Computed values

Formula; Space group; Method; Remark; Formation energy from the elements [eV atom⁻¹]
HfO6TaZr; No. 156; MACE-MPA-0 (machine-learned potential); -; -3.2
AlAsBN; No. 187; PBE+D3; -; -0.2
CuNb; No. 166; DFT-PBE; -; 0.2
Cu2SnHfO4; Cm; r²SCAN+rVV10; doubtful: it includes the strain energy of another functional's geometry; -1.7
La2LuO6Sc; No. 156; SevenNet-l3i5 (machine-learned potential); -; -3.4
GaInN3Y; No. 107; SevenNet-l3i5 (machine-learned potential); -; -0.4
B2CSe; P3m1; MACE-MPA-0 (machine-learned potential); doubtful: it includes the strain energy of another functional's geometry; 0.2
Mo4STe7; No. 8; rev-vdW-DF2; -; -0.3